Simulation summary

Crystal, Space group, Case, Method, Density of states within about 0.4 eV of the Fermi energy [states/eV per atom], ΔE vs. the undeformed cell [meV per atom], Uniaxial tensile stress (negative in compression) [GPa]
rhombohedral NpNi2, R-3m, +1% uniaxial strain along [0001], DFT-r2SCAN, 1.140, 0.828, 1.821